ωB97X-D3(BJ) run on the gas-phase addition Ta((CH3)3CN)(N(CH3)2)3 + NH3 → Ta((CH3)3CNH)(N(CH3)2)3(NH2) finished: atomic charge of Ta in the first reactant from Hirshfeld population analysis = 0.67 e, reacting H-N bond distance in reactant 2 = 1.01 Å, Mayer bond order of the reacting H-N bond in the second reactant = 1.00